First-principles data

[r2SCAN+rVV10] Na2MnGeO4 (space group Pc), neutral Ge vacancy, 32-atom cell: total magnetic moment per cell = 16 Bohr magnetons, largest on-site spin moment = 3.171 Bohr magnetons
[PET-OMat-S (machine-learned potential)] rock-salt ScP (space group Fm-3m, No. 225), neutral vacancy on the Sc sublattice, 32-atom cell, P-rich: formation enthalpy = 3.09 eV
[DFT (r2SCAN)] tetragonal Ga4Ti2La(100) (space group I4/mmm, No. 139), 10.3 Å film: E_surf = 1.43 J/m²
[DFT (r2SCAN)] tetragonal CaRbCl3(101) (space group P4/mbm, No. 127), 8.7 Å film: IP = 7.32 eV